Crystal & Symmetry & System & Method & Result \\
\hline
CaMg$_2$Ag$_2$ & I4/mmm, No. 139 & biaxially strained by -1% in the (100) plane & DFT-r2SCAN & density of states N(E) averaged over approximately E$_F$ ± 0.2 eV 0.464 states/eV per atom \\
Sc$_2$Mn$_3$Ir & R$\bar{3}$m, No. 166 & - & WC & density of states N(E) averaged over approximately E$_F$ ± 0.2 eV 1.227 states/eV per atom; near-E$_F$ spin polarization 12.50 %; max. atomic spin moment m$_s$ 0.246 μB \\